DFT results

Within DFT (r2SCAN), Zr3NO in #148 (sheared by +3.38% between the [1-100] and [0001] axes) is found to have an average DOS within approximately ±0.2 eV of the Fermi level of 0.451 states/eV per atom, a strain energy of 5.569 meV atom⁻¹ and a shear stress τ of 3.622 GPa.

Within DFT (r2SCAN), CuIn2Co2 in #160 (lattice fixed to that of Co2Ag2Cu) (remark: doubtful: the cell isn't fully relaxed) is found to have an average DOS within approximately ±0.2 eV of the Fermi level of 0.426 states/eV per atom, a degree of spin polarisation around E_F of -35.61 % and a maximum local spin moment of 1.756 Bohr magnetons.